DFT results

RPBE//r2SCAN+rVV10 gives the reaction Al-O-H* + AlMe3 → Al-O-AlMe2* + CH4 (next cycle's ligand exchange; following O-H* + AlMe3 → O-AlMe2* + CH4 and then O-AlMe2* + H2O → O-AlMe(OH)* + CH4 and then O-AlMe(OH)* + H2O → O-Al(OH)2* + CH4; the grafted Al is bonded to one O and one OH of the surface) on α-cristobalite SiO2(101) with 4.9 single silanols per nm² (1.63 nm² cell) (remark: r2SCAN+rVV10 missed its lab check on barriers; a barrierless path may exist; the reference surface relaxed to a lower form; the starting fragment isn't quite the equation's) a ΔE‡ relative to the adsorbed reactants of 0.20 eV, a transition state energy ETS referenced to the non-interacting reactants of -0.51 eV and a reverse barrier height measured from the adsorbed product state of 0.67 eV.